Within r2SCAN meta-GGA, CdPbYb in P-62m, No. 189 is found to have a resistivity temperature coefficient α at room temperature of 0.34 % per K, a specific electrical resistance at 77 K of 17 μΩ cm, a current-weighted electron mean free path at room temperature of 10 nm, a Drude relaxation time at room temperature of 22 fs, an electronic contribution to the thermal conductivity at room temperature (Wiedemann–Franz law) of 10 W m-1 K-1 and an ωp of 1.7 eV.

Within r2SCAN meta-GGA, Hf2V3Ni in R-3m is found to have a resistivity temperature coefficient α at room temperature of 0.37 % per K, a specific electrical resistance at 77 K of 9.3 μΩ cm, a 8 nm wire resistivity at room temperature along the best of three axes of 67 μΩ cm, a current-weighted electron mean free path at room temperature of 2.3 nm, a Drude relaxation time at room temperature of 7.2 fs and an electronic contribution to the thermal conductivity at room temperature (Wiedemann–Franz law) of 12 W m-1 K-1.